1. AgBaLaSSe2 in #63: r²SCAN+rVV10 band centre from the valence band top (filled shells, La 4f) -1.12 eV, electrons per atom (filled shells, Se 4p) 5.0, band centre from the valence band top (filled shells, Se 4p) -1.59 eV, electrons per atom (filled shells, S 3p) 5.0, band centre from the valence band top (filled shells, S 3p) -2.43 eV